{"compound": "La₂B₃C", "space_group": "Amm2, no. 38", "method": "r2SCAN", "average B nearest-neighbor distance [angstrom]": 1.485}
{"compound": "InBAl8As6Sb4", "space_group": "Pm", "method": "PBEsol", "average B nearest-neighbor distance [angstrom]": 2.112, "average In nearest-neighbor distance [angstrom]": 2.614}